Crystal & Symmetry & Case & expt. & Theory & Energy of formation [eV per atom] \\
\hline
β-CuSCN & P6$_3$mc & - & - & r²SCAN+rVV10 & 0.14 \\
LiAlS$_2$ & P1 & spin-restricted & - & DFT (r2SCAN) & -1.45 \\
MgInAlO4 & Imma & - & - & r²SCAN+rVV10 & -2.67 \\
Ba$_2$IrPtGa$_2$ & P2$_1$ & - & - & DFT (r2SCAN) & -0.73 \\
CdI2-type GeI2 & P-3m1 & - & formation enthalpy = -92 kJ/mol, or -0.318 eV/atom (298 K) & optB86b-vdW & -0.34 \\
ThTcRuP2 & P4/nmm & - & - & DFT (r2SCAN) & -0.95 \\
Pd$_6$InPo$_2$ & I4mm & - & - & DFT (r2SCAN) & -0.36 \\
ThCr2Si2-type BaPd$_2$As$_2$ & - & - & - & r²SCAN+rVV10 & -0.84 \\
ThCr2Si2-type BaRh$_2$As$_2$ & - & - & - & r²SCAN+rVV10 & -0.94 \\
PrAuSi & P63/mmc & - & - & DFT (r2SCAN) & -0.91 \\
SrCoN & P4$_2$/mmc & - & - & r²SCAN+rVV10 & -0.62 \\
Li$_4$B$_3$N$_3$Te$_2$ & P321 & - & - & HSE06+D3 & -1.21 \\
K3Cu3Se2S & Pmmn & - & - & r²SCAN+rVV10 & -0.78 \\
NaBaThF$_7$ & P2$_1$/m & - & - & DFT (r2SCAN) & -4.08 \\
Y$_2$TeS$_2$ & Immm & - & - & DFT (r2SCAN) & -2.18 \\
IrSb & P6$_3$/mmc & - & - & DFT-PBE & -0.16 \\
GaOCl & Pca21 & - & - & DFT (r2SCAN) & -1.76 \\
TlV$_6$S$_8$ & P$\bar{3}$ & - & - & DFT (r2SCAN) & -1.23 \\
Li$_2$ThTe$_3$ & C2/m & - & - & r²SCAN+rVV10 & -1.24 \\
CaLuPd$_2$ & Fm$\bar{3}$m & - & - & DFT-PBE & -0.77 \\
CrAlGe & Fdd2 & - & - & DFT (r2SCAN) & -0.05 \\
Sr$_2$Pd$_2$Al & Fdd2 & - & - & DFT (r2SCAN) & -0.69 \\
CsAgAu2S2 & C2/m & - & - & r²SCAN+rVV10 & -0.52 \\
YOs$_2$B$_2$ & Fddd & - & - & DFT (r2SCAN) & -0.54 \\